First-principles data

Task: estimate the r2SCAN result for intact Ga–O bond near the amorphous Al2O3/amorphous In3GaZn2O8 interface (0.4 Å into the amorphous Al2O3 from interface 1, total charge 0, reaction: Ga-O + H2O → Ga-OH + H-O) (remark: one path at one site in one model; may include a change elsewhere in the stack; the products have a lower arrangement; only H's modes are counted, with one too many at the saddle; not checked against measurements).
Answer: zero-point energy of the transition state minus that of the reactant state, with hydrogen -0.105 eV, zero-point energy contribution to the forward reaction barrier for deuterium -0.074 eV, change in reverse barrier height due to zero-point energy, H case -0.066 eV, change in reverse barrier height due to zero-point energy, D case -0.047 eV, ΔE_ZPE (reaction, H) -0.039 eV and difference in zero-point energy between products and reactants, with deuterium -0.027 eV

Task: estimate the HSE06 ΔSCF on r2SCAN+rVV10 geometries result for a surface O atom (bonded to 3 Hf, and to Al of the adsorbate; 1.1 Å below the adsorbate-free surface's top heavy atom) beside intact adsorbed AlCl3 on hydroxylated m-HfO2(-111) with terminal and bridging OH coverages of 2.3 and 2.3 nm⁻² (coverage 0.76 per nm²) (remark: its lab check passed, but had no case like this).
Answer: O 1s BE (vs. E_vac of the adsorbate-free surface, one-point calibration to experiment) 535.33 eV and binding energy offset of the oxygen 1s photoemission peak from the substrate's own peak 0.13 eV

Q: What does optB88-vdW//rev-vdW-DF2 give for a C5H5 adsorbate layer on the ruthenium (10-11) surface (1.59 nm² cell) (remark: not checked against measurements; a forced packing, past saturation)?
A: The adsorbate formation energy averaged over the layer, 4.4 nm⁻², with chemical potentials set by CH4(g) and H2(g) is 4.63 eV.

Task: estimate the harmonic transition-state theory on rev-vdW-DF2 result for splitting of chemisorbed SiHI into adsorbed SiI and a hydrogen adatom on Si-terminated MoSi2(112) with the tetragonal structure (remark: this method missed its lab check on barriers; the surface itself rearranges).
Answer: decadic logarithm of the forward rate coefficient in s⁻¹ at 200 °C 7.4, decadic logarithm of the forward rate coefficient in s⁻¹ at 300 °C 8.3, decadic logarithm of the forward rate coefficient in s⁻¹ at 400 °C 9.0 and log10 of the site-normalized backward rate constant in s⁻¹ at unit coverages, 300 °C 6.6

Task: estimate the HSE06 ΔSCF on r2SCAN+rVV10 geometries result for a C atom (in a molecule with no bond to the surface; bonded to 2 C and F; one of 2 alike) of intact adsorbed hexafluorobutadiene on a-SiO2 with OH coverage of 4.1 nm⁻² (coverage 0.69 per nm²) (remark: not checked against measurements; one small patch, and a learned potential made the glass; the surface is metastable, as it has a lower form).
Answer: core-level C 1s binding-energy shift (relative to C bonded to 2 C and F in gaseous C4F6) -0.77 eV

Q: What does PBE0-D3(BJ)//ωB97X-D3(BJ) give for the gas-phase ion-pair formation e⁻ + HfH(NMe2)3 → HfH(NMe2)2⁺ + NMe2⁻ + e⁻ (remark: not checked against measurements)?
A: The E_th (thermochemical, 0 K) is 9.44 eV.

Q: What does rev-vdW-DF2 give for SiH2Cl2 adsorbed on bare NiSi(010), in the setting Pnma, whose b is the shortest axis (coverage 0.89 per nm², intact) (remark: may include a relaxation of the slab itself; the thin slab distorts; the surface is metastable, as it has a lower form; at best metastable, as a reacted form is lower in r2SCAN+rVV10)?
A: The shortest bond from adsorbate Cl to surface Ni is 2.31 Å.

Task: estimate the transition-state theory on rev-vdW-DF2//r2SCAN+rVV10 (no better than guessing on published processes) result for the initial uptake of (cyclopentadienyl)tris(dimethylamido)hafnium after the inhibitor hexanethiol (100 Pa; a layer with a one-molecule gap in each cell wherever it stays) on clean Cu(111) compared with amorphous SiO2 with an OH density of 4.1 nm⁻² (precursor at 10 Pa) (remark: this method missed its lab check on sticking probabilities; first steps on ideal surfaces, not a film's selectivity; one patch of a glass that a learned potential made; the slab has a lower form; this approach missed its lab check on selectivity; uptake on Cu(111) is rough).
Answer: log10[uptake rate on Cu(111) / uptake rate on SiO2] at 150 °C -46.0 and log10[uptake rate on Cu(111) / uptake rate on SiO2] at 250 °C -38.5

Q: What does HSE06 on r2SCAN+rVV10 geometries give for rs-ZnO with 2.08% Ti and 2.08% charge-compensating vacancies on the cation sites (stress-free, one quasi-random Zn46TiO48 cell) (remark: not checked against measurements)?
A: The valence-band maximum relative to that of the wurtzite phase, aligned at the anions is -0.10 eV and the CBO with respect to the wurtzite phase (anion-aligned, positive if higher than in wurtzite) is 0.25 eV.

Task: estimate the RPBE at r2SCAN's lattice result for a carbon-on-oxygen substitution adjacent to a silicon-on-zirconium substitution (C_O–Si_Zr) in monoclinic zirconium dioxide (P2_1/c) (charge +4, at a 3-fold site of O, C1 symmetry).
Answer: average distance between the defect C atom and 2 neighboring O atoms 1.285 Å and average distance between the defect Si atom and 2 neighboring O atoms 1.735 Å

Task: estimate the ωB97X-D3(BJ) result for gaseous BH(OH)2⁺ (doublet, cation of: dihydroxyborane).
Answer: B Hirshfeld charge 0.47 e, partial charge (Hirshfeld) of the lone H on central B 0.19 e, net charge of each hydroxo group from Hirshfeld population analysis 0.17 e, Hirshfeld spin population on the B atom 0.14, Hirshfeld spin on the terminal H bound directly to the central B 0.41 and Hirshfeld spin population ρ_s of each hydroxo group 0.22

Task: estimate the ωB97M-V/SMD//B3LYP-D4 with 12 explicit outer waters result for the reaction [MoO(O2)2(OH)(H2O)]⁻ + H2O2 ⇌ [MoO(HO2)(O2)2(H2O)]⁻ + H2O in aqueous solution (ligand, in any protonation state: peroxide) (remark: not checked against measurements, and ωB97M-V/SMD's mean absolute error on binding constants is 1.8 log units).
Answer: log_10 K (25 °C) 1.8 and standard free energy of reaction (ΔG°_r, 25 °C) -10.5 kJ/mol

Q: What does r2SCAN+rVV10 give for wurtzite Ga0.75Sc0.25N with Y on 4.17% of the cation sites (stress-free, one quasi-random Ga34Sc12Y2N48 cell)?
A: The CN_eff(N) is 3.9 and the average bond length of N is 1.987 Å.

Task: estimate the transition-state theory on HSE06-D3(BJ)//r2SCAN+rVV10 result for the reaction O-GaMe2* + H2O → O-GaMe(OH)* + CH4 (co-reactant's ligand exchange; following O-H* + GaMe3 → O-GaMe2* + CH4; the grafted Ga is bonded to one O and one OH of the surface) on hydroxylated bixbyite In2O3(111) (3.4 bridging OH nm⁻²) (1.78 nm² cell) (remark: r2SCAN+rVV10 missed its lab check on barriers; the barrier may be largely the molecule's release from another site).
Answer: log10 of the rate coefficient in s⁻¹ for crossing the barrier out of the adsorbed state at 400 °C 3.6

Q: What does r2SCAN give for an interstitial platinum atom (Pt_i) in gallium nitride (charge 0) (remark: such values missed their lab check)?
A: The initial-state N 1s core-level binding energy shift relative to the pristine crystal for an atom 3.4 Å from the defect center (higher value of 2 inequivalent site types at that distance) is 0.27 eV and the initial-state N 1s core-level shift ΔE_B with respect to the perfect crystal for the atom at 3.5 Å from the defect centre is 0.12 eV.

Task: estimate the r2SCAN result for zinc at a substitutional site adjacent to an interstitial oxygen atom (Zn_Si–O_i) in silicon (in its lowest form at each charge) (remark: the pair may not be bound).
Answer: relaxation volume for q = -2, E_F at the VBM 11.8 Å³, relaxation volume in charge state -2 with the Fermi level at the conduction band minimum 17.4 Å³, min. slope of formation energy vs. (001) biaxial tensile strain across orientational variants of the defect, q = -2, E_F = VBM -93 meV/%, largest (most positive) strain derivative of the formation energy among defect orientations, (001) biaxial tension, charge state -2, Fermi level at the valence band maximum -84 meV/%, strain derivative of the defect formation energy for uniaxial stress along [110] (tensile strain positive), charge state -2, E_F at the VBM, minimum over defect orientations -93 meV/% and strain coefficient of the formation energy (tension positive) for uniaxial loading along [110] with free lateral relaxation, most positive over orientations, charge -2, Fermi level at E_V 6 meV/%

Q: What does RPBE//rev-vdW-DF2 give for an adlayer of NH on Mo/N-terminated β-Mo2N(001) (1.08 nm² cell) (remark: not checked against measurements; at best metastable in rev-vdW-DF2)?
A: The adsorbate formation energy averaged over the layer, 14.8 nm⁻², with chemical potentials set by NH3(g) and H2(g) is 0.93 eV.

Task: estimate the HSE06 (relaxed in HSE06) result for interstitial O in amorphous InGaZnO4 (at a site where it rests at charge 0 as a peroxide ion, with O bonded to Ga at 1.94 Å, In at 2.21 Å, and O bonded to In at 2.10 Å, Zn at 2.17 Å) (remark: a learned potential made the glass; not checked against measurements, and a related check on crystals missed; one site in one model).
Answer: (0/-) defect level below the bottom of the conduction band 1.00 eV, (-/2-) defect level below the bottom of the conduction band 1.57 eV, (0/2-) defect level above the top of the valence band 1.11 eV, (0/-) defect level above the top of the valence band 1.40 eV and (-/2-) defect level above the top of the valence band 0.82 eV

Task: estimate the CCSD(T)//ωB97X-D3(BJ) result for the gas-phase ion-pair dissociation e⁻ + SbO2Cl → SbOCl⁺ + O⁻ + e⁻ (remark: not checked against measurements).
Answer: E_th (thermochemical, 0 K) 11.01 eV

Q: What does ωB97M-V/SMD//B3LYP-D4 give for the hydrolysis of the Si–C bond of Si(OSiH3)(OH)2-CH3 (a low-k organosilicate cluster model) in aqueous solution (3 further explicit waters, in pure water, a second alternative to the lowest path found, dissociative path) (remark: this method missed its lab check; rough, as a constrained structure stands in for a saddle)?
A: The Gibbs free energy barrier at 25 °C (largest rise from the reactants or any preceding minimum) is 210.0 kJ/mol.

Task: estimate the PBEsol result for (La, V)-codoped t-ZrO2 (P42/nmc) with dopants on 6.25% and 6.25% of cation sites, respectively (stress-free, one quasi-random Zr28La2V2O64 cell) (remark: not checked against measurements).
Answer: one third of the trace of the optical dielectric tensor 5.62

Q: What does r2SCAN with HSE06 band edges give for Ge on Ti's site in anatase TiO2 (I41/amd) (remark: the carriers may be the host's own; a charge may not be stable)?
A: The maximum stable charge state, q_max is 2 e.

Q: What does rev-vdW-DF2 give for CH3N* → CH2N* + H* on Al/Co-terminated CoAl(110) (remark: not checked against measurements)?
A: The reaction energy with each species adsorbed separately is -0.45 eV.

Task: estimate the r2SCAN result for the polar Pca2₁ phase of Hf0.5Zr0.5O2 with 12.5 cat.% Er and compensating vacancies on 3.12% of O sites (stress-free, one quasi-random Hf14Zr14Er4O62 cell, single domain, axis 1 the long one and 3 along the polarization as counted from fluorite) (remark: not checked against measurements; functionals disagree widely).
Answer: piezoelectric modulus e33 -0.54 C m⁻²

Task: estimate the rev-vdW-DF2 result for the reaction RhO(Cp)* → Rh(Cp)* + O* on Rh(111) (remark: this method missed its lab check).
Answer: barrier height from the adsorbed reactant to the transition state 0.14 eV

Q: What does rev-vdW-DF2 give for the reaction Hf(N(CH3)2)(NH3)* → Hf(N(CH3)2)* + NH3* on Hf/N-terminated HfN(100) (remark: this method missed its lab check; the program warned about an electronic state)?
A: The barrier height from the adsorbed reactant to the transition state is 0.87 eV.

Q: What does unimolecular rate theory on ωB97M(2)//PBE0-D3(BJ) give for gaseous Mo(C6H6)2 (10 Pa in 100 Pa of N2) (remark: the same calculation in ωB97M-V missed its lab check on main-group rates)?
A: The common logarithm of the upper bound to the total one-step unimolecular thermal decomposition rate in s⁻¹ at 100 °C is -33.4, the common logarithm of the upper bound to the total one-step unimolecular thermal decomposition rate in s⁻¹ at 200 °C is -22.4, the common logarithm of the upper bound to the total one-step unimolecular thermal decomposition rate in s⁻¹ at 300 °C is -15.2, the common logarithm of the upper bound to the total one-step unimolecular thermal decomposition rate in s⁻¹ at 400 °C is -10.2 and the temperature giving an upper bound of 0.01 s⁻¹ on the total first-order rate constant for one-step unimolecular decomposition is 670 °C.

Task: estimate the r2SCAN result for WPt2 (Immm) (r2SCAN structure, axes a < b < c).
Answer: ballistic conductance per unit area across the (111) plane 1.03 ×10¹⁵ S/m²

Task: estimate the ωB97X-D3(BJ) result for the product complex of the gas-phase reaction Al(CH3CH(CH3)O)(CH3)2 + SiF(OSiH3)3 → Al(CH3)2F + Si(OSiH3)3(OCH(CH3)2) (singlet; second reactant: a molecular model of a fluoride; surface modeled: silica).
Answer: distance between the Al and O atoms whose bond is broken in the reaction 1.96 Å, MBO(Al–O) for the bond broken during the reaction 0.45, distance between the Si and F atoms whose bond is broken in the reaction 2.74 Å, MBO(Si–F) for the bond broken during the reaction 0.07, r(Al–F) for the bond made in the reaction 1.72 Å and Mayer bond order (MBO) of the Al–F bond created during the reaction 0.81

Q: What does ωB97M-V/SMD//B3LYP-D4 with no outer waters give for the [SbF3(OH)]⁻ anion in water (seesaw, singlet)?
A: The lowest Sb–F Wiberg bond index is 0.40, the largest WBI among the Sb–F bonds is 0.51 and the Sb–OH Wiberg bond index is 0.70.

Q: What does RPBE on rescaled r2SCAN geometries give for a free-standing wire, 0.47 nm across and running along [100], of titanium disilicide (Fddd) (with a the shortest axis and c the longest, 6 atoms per repeat, as Ti2Si4) (remark: not checked against measurements; partly reconstructed from the ideal cut)?
A: The energy ΔE above the bulk crystalline phase (T = 0 K) is 1.157 eV atom⁻¹ and the excess energy per unit nominal surface area at 0 K is 1.54 J m-2.

Q: What does ωB97X-D3(BJ) give for gaseous InCl3(NCMe)⁻ (doublet, in loosely held pieces, anion of: (acetonitrile)trichloroindium)?
A: The shortest d(In–Cl) is 2.428 Å and the In-N internuclear distance is 6.521 Å.